Simulation summary

With HSE06+D3(BJ), we obtain for C26H16Se2 [P2/c] a calculated E$_{g}$ of 3.07 eV.

With HSE06, we obtain for Cd4SSe2Te [P-4m2] a calculated E$_{g}$ of 1.46 eV.

With SCAN, we obtain for La1 Na1 O8 S1 Se1 [P3m1, trigonal] a calculated E$_{g}$ of 4.45 eV.

With PBEsol, we obtain for Ca1 Ru1 Si3 [Cmmm, orthorhombic] a calculated E$_{g}$ of 0.00 eV.